DFT results

(100)-oriented tetragonal Ni3 Ta2 surface (space group No. 129), 9.4 Å thick layer by TM -> work function φ 4.30 eV